| Formula | Case | Method | Remark | Result |
|---|---|---|---|---|
| the reaction dmap* → CH3N(CH2)CH2CH(CH3)O* + H* on Al/Cu-terminated θ-CuAl2(101) | dmap: 1-dimethylamino-2-propoxide | harmonic transition-state theory on optB88-vdW//rev-vdW-DF2 | the same calculation in rev-vdW-DF2 missed its lab check on barriers; the surface itself rearranges | log10 of the site-normalized backward rate constant in s⁻¹ at unit coverages, 300 °C 2.2 |
| reaction TiCpCl2* → TiCl2* + (Cp)* on Si/Ti-terminated Ti5Si3(0001) | - | harmonic transition-state theory on rev-vdW-DF2 | this method missed its lab check on barriers; the program warned about an electronic state | log10 of the site-normalized backward rate constant in s⁻¹ at unit coverages, 300 °C 8.9 |
| the reaction Al(CH3)2Cl* + RuCl2(CO)3* → Al(CH3)2Cl2* + RuCl(CO)3* on Al/Ru-terminated RuAl(110) | - | harmonic transition-state theory on optB88-vdW//rev-vdW-DF2 | the same calculation in rev-vdW-DF2 missed its lab check on barriers; a bond is so stretched that an adsorbate may be little more than its pieces; only an estimate, as no saddle converged; further bonds break past the saddle | log10 of the site-normalized backward rate constant in s⁻¹ at unit coverages, 300 °C 10.1 |
| bond-breaking step HCOOH* → CHOH* + oxygen adatom on rhodium (111) with a preadsorbed PF3 density of 3.0 nm⁻² | 1.01 nm² surface supercell | harmonic transition-state theory on optB88-vdW//rev-vdW-DF2 | the same calculation in rev-vdW-DF2 missed its lab check on clean surfaces' barriers; an adsorbed state may be short-lived; the barrier may be too high, as the path starts above the reactants' lowest state | log10 of the site-normalized backward rate constant in s⁻¹ at unit coverages, 300 °C 6.1 |
| reaction Ru(cymene)(chd)* → Ru(cyclo[C(CH(CH3)2)CHCHC(CH2)CHCH])(chd)* + H* on Ru(0001) | chd: 1,3-cyclohexadiene, cymene: p-cymene | harmonic transition-state theory on r2SCAN+rVV10//rev-vdW-DF2 | the same calculation in rev-vdW-DF2 missed its lab check on barriers; an adsorbate's ring lies on the surface, and has nearly left its metal | log10 of the site-normalized backward rate constant in s⁻¹ at unit coverages, 300 °C -17.5 |
| surface dissociation step H2O2(ad) → 2 OH(ad) on molybdenum(110) | - | harmonic transition-state theory on r2SCAN+rVV10//rev-vdW-DF2 | the same calculation in rev-vdW-DF2 missed its lab check on barriers; no saddle, as the path falls straight to the products; a reactant or product has no intact minimum | log10 of the site-normalized backward rate constant in s⁻¹ at unit coverages, 300 °C -36.2 |
| the reaction SiH3CH3* → SiH2CH3* + H* on Si-terminated PtSi(011) (axes b < a < c) precovered with 7.6 F per nm² | 1.58 nm² cell | harmonic transition-state theory on r2SCAN+rVV10//rev-vdW-DF2 | the same calculation in rev-vdW-DF2 missed its lab check on clean surfaces' barriers; the surface itself rearranges; the layer rearranges into a lower form than its reference; an adsorbed state may be short-lived; the layer has a lower arrangement that the search missed; the saddle has no imaginary mode on a rigid slab; counts from the reactant's rearranged layer; the top may be too high, as its layer is in a higher form than the reactant's; may include a further rebuilding of the surface | log10 of the site-normalized backward rate constant in s⁻¹ at unit coverages, 300 °C 5.8 |
| the reaction SiCl3N(C(CH3)(NCH3))(CH3)* → SiCl2N(C(CH3)(NCH3))(CH3)* + Cl* on Sc/Si-terminated ScSi(010) (axes c < a < b) | - | harmonic transition-state theory on optB88-vdW//rev-vdW-DF2 | the same calculation in rev-vdW-DF2 missed its lab check on barriers; no saddle, as the path falls straight to the products; a reactant or product has no intact minimum | log10 of the site-normalized backward rate constant in s⁻¹ at unit coverages, 300 °C -9.2 |
| the reaction SiH2I* → SiH2* + I* on Si-terminated ZrSi2(021) (axes c < a < b) | - | harmonic transition-state theory on rev-vdW-DF2 | this method missed its lab check on barriers | log10 of the site-normalized backward rate constant in s⁻¹ at unit coverages, 300 °C 4.9 |
| reaction Si3H8* → SiH3SiH2* + SiH3* on Si-terminated MnP-type RhSi(011) (axes b < a < c) precovered with 4.4 CH2CHCH2 per nm² | 1.58 nm² surface supercell | harmonic transition-state theory on r2SCAN+rVV10//rev-vdW-DF2 | the same calculation in rev-vdW-DF2 missed its lab check on clean surfaces' barriers; the layer rearranges into a higher form than its reference, and a lower one may exist; no saddle, and the path may rise further | log10 of the site-normalized backward rate constant in s⁻¹ at unit coverages, 300 °C -20.9 |
| the reaction Ni(dmap)* → Ni* + dmap* on Ni/Si-terminated NiSi(111) precovered with 10.4 O per nm² | 1.16 nm² cell, dmap: 1-dimethylamino-2-propoxide | harmonic transition-state theory on optB88-vdW//rev-vdW-DF2 | the same calculation in rev-vdW-DF2 missed its lab check on clean surfaces' barriers; the surface itself rearranges; the layer rearranges into a lower form than its reference; an adsorbed atom has sunk below the surface; the layer has a lower arrangement that the search missed; the search may have missed a lower arrangement of the layer; may include a further rebuilding of the surface; only an estimate, as no saddle converged; may be too fast, as any rise to the separated fragments isn't counted | log10 of the site-normalized backward rate constant in s⁻¹ at unit coverages, 300 °C 3.0 |
| SiBr2I(ads) → SiBrI(ads) + Br(ads) on C54-TiSi2(131) (Si/Ti termination, a < b < c) | - | harmonic transition-state theory on rev-vdW-DF2 | this method missed its lab check on barriers; a bond is so stretched that an adsorbate may be little more than its pieces | log10 of the site-normalized backward rate constant in s⁻¹ at unit coverages, 300 °C 1.1 |
| the reaction Zn(C2H5)2* + WCl6* → Zn(C2H5)2Cl* + WCl5* on W(110) | - | harmonic transition-state theory on optB88-vdW//rev-vdW-DF2 | the same calculation in rev-vdW-DF2 missed its lab check on barriers; a bond is so stretched that an adsorbate may be little more than its pieces; only an estimate, as no saddle converged | log10 of the site-normalized backward rate constant in s⁻¹ at unit coverages, 300 °C -11.4 |
| reaction Co(CH3CH(CH2)CH3)(tmeda)Cl* + H* → Co(tmeda)Cl* + CH3CH(CH3)CH3* on Al/Co-terminated CoAl(110) | tmeda: tetramethylethylenediamine | harmonic transition-state theory on rev-vdW-DF2 | this method missed its lab check on barriers; the program warned about an electronic state; the barrier may be far too high, as the path may not begin at the reactant's lowest pose; the path may not begin at the reactant's pose | log10 of the site-normalized backward rate constant in s⁻¹ at unit coverages, 300 °C 1.0 |
| surface step Ir(cyclo[CCH2CH2CHCHCH2CH2CH])(C5H4Et)* → Ir(C5H4Et)* + cyclo[CCH2CH2CHCHCH2CH2CH]* on Ir(100) | - | harmonic transition-state theory on r2SCAN+rVV10//rev-vdW-DF2 | the same calculation in rev-vdW-DF2 missed its lab check on barriers; the saddle has no imaginary mode on a rigid slab; the barrier may be too low, as DFT didn't follow the whole path | log10 of the site-normalized backward rate constant in s⁻¹ at unit coverages, 300 °C 0.8 |
| reaction SiN(CH3)2* → N(CH3)2* + Si* on Ru/Si-terminated CsCl-type RuSi(110) precovered with 14.4 Si per nm² | 0.97 nm² surface supercell | harmonic transition-state theory on RPBE//rev-vdW-DF2 | the surface itself rearranges; an adsorbed state may be short-lived | log10 of the site-normalized backward rate constant in s⁻¹ at unit coverages, 300 °C 4.0 |
| the reaction SiH4* → SiH3* + H* on Si-terminated NbSi2(10-12) precovered with 3.9 N(CH3)2 per nm² | 1.53 nm² cell | harmonic transition-state theory on optB88-vdW//rev-vdW-DF2 | the same calculation in rev-vdW-DF2 missed its lab check on clean surfaces' barriers; the layer rearranges into a higher form than its reference, and a lower one may exist | log10 of the site-normalized backward rate constant in s⁻¹ at unit coverages, 300 °C 7.7 |
| HI* → H* + I* bond scission on Si-terminated TaSi2 (10-12) pre-covered with 7.9 Si nm⁻² | 1.53 nm² surface supercell | harmonic transition-state theory on RPBE//rev-vdW-DF2 | the surface itself rearranges | log10 of the site-normalized backward rate constant in s⁻¹ at unit coverages, 300 °C 3.1 |
| reaction Al(CH3CH(CH2)CH3)(EtCp)* → Al(EtCp)* + CH3CH(CH2)CH3* on Al-terminated Ni2Al3(10-11) | - | harmonic transition-state theory on rev-vdW-DF2 | this method missed its lab check on barriers | log10 of the site-normalized backward rate constant in s⁻¹ at unit coverages, 300 °C 3.9 |
| Si3H8(ads) → SiH3SiHSiH3(ads) + H(ads) on NiSi2(111) (Si termination, Ni precoverage 15.6 nm⁻²) | 1.15 nm² surface supercell | harmonic transition-state theory on RPBE//rev-vdW-DF2 | the surface itself rearranges; an adsorbate has partly split; an adsorbed state may be short-lived; the barrier may be far too high, as the path may not begin at the reactant's lowest pose | log10 of the site-normalized backward rate constant in s⁻¹ at unit coverages, 300 °C 13.1 |
| reaction Cu(CH3C(O)CHC(CH2)O)(P(CH3)3)* → Cu(P(CH3)3)* + CH3C(O)CHC(CH2)O* on Al/Cu-terminated η2-CuAl(001) (axes b < c < a) | - | harmonic transition-state theory on r2SCAN+rVV10//rev-vdW-DF2 | the same calculation in rev-vdW-DF2 missed its lab check on barriers | log10 of the site-normalized backward rate constant in s⁻¹ at unit coverages, 300 °C 8.3 |
| SiH2I2* → SiH2I* + I* on the Si-terminated CoSi2(111) surface with 1.3 iPr-amd/nm² preadsorbed | 1.49 nm² cell, iPr-amd: N,N'-diisopropylacetamidinate | harmonic transition-state theory on RPBE//rev-vdW-DF2 | - | log10 of the site-normalized backward rate constant in s⁻¹ at unit coverages, 300 °C -1.8; log10 of the reactive sticking coefficient at 300 °C, neglecting site blocking by the layer -21.0 |
| Al(CH3)3* ⟶ Al(CH3)2* + CH3* on Al/Rh-terminated RhAl(110) with an Cl areal density of 5.9 atoms per nm² | 1.01 nm² surface supercell | harmonic transition-state theory on RPBE//rev-vdW-DF2 | the layer rearranges into a higher form than its reference, and a lower one may exist | log10 of the site-normalized backward rate constant in s⁻¹ at unit coverages, 300 °C 7.8; log10 of the reactive sticking coefficient at 300 °C, neglecting site blocking by the layer -15.1 |